DFT (r2SCAN) gives orthorhombic ZnY4Ge3 [Pmm2] an electronic DOS g(EF) of 0.48 per eV per atom and an unrenormalised electronic heat capacity coefficient of 9.04 mJ/(mol K²).